monoclinic AlGa3O6 [Cm], uniaxial [010] strain of -1%
functional: DFT-PBEsol
longest distance from Ga to its first shell of neighbours: 2.057 Å
mean transverse strain: 0.260 %